First-principles data

BaSb$_{2}$O$_{4}$ (#20) / r²SCAN+rVV10 / energy of formation: -1.97 eV/atom
NiCrVO$_{5}$ (#15) / r²SCAN+U / energy of formation: -2.06 eV/atom